First-principles data

Formula	Space group	Method	Volume [Å^3/atom]
MgGa2O4	R3m	GGA-PBEsol	10.3